Simulation summary

amorphous HfO2 with 6.7 OH per nm², F atom (bonded to B; accepting an H bond from O; one of 2 alike) of intact adsorbed BF3, coverage 0.84 per nm² by HSE06 ΔSCF on r²SCAN+rVV10 geometries (remark: its lab check passed, but had no case like this; one small patch, and a learned potential made the glass; a bond of the surface opens) -> fluorine 1s ionisation energy referred to the adsorbate-free surface's vacuum level after calibration against a single measured line 690.82 eV
wurtzite ZnO (P63mc), Sb on Zn's site, charge +2, spin 1/2, about C3v symmetry, nucleus: Zn with 4 O at 1.93 to 2.08 Å, 3.35 Å from the atom with the most spin, mean of 6 alike by r²SCAN on HSE06 geometries (remark: this charge is never the stable one; the isotropic part lacks core polarization) -> isotropic part of the zinc-67 hyperfine coupling 1.97 MHz, b(⁶⁷Zn) (hyperfine convention A∥ = a + 2b) 0.40 MHz